Compound & Symmetry & Case & Method & Remark & Result \\
\hline
Sc2 Se1 Te1 & R-3m & neutral interstitial tellurium (Te(i)), 28-atom supercell, elemental reference states & HSE06 & doubtful: it includes the strain energy of another functional's geometry & formation enthalpy 3.4 eV \\
Al1 Zr4 & I4/m & - & r2SCAN & - & atomic volume 22 Å³/atom \\